Simulation summary

Calculations on Y2IrAu [#123] with DFT (r2SCAN) yield a volume per atom of 21.5 Å^3/atom.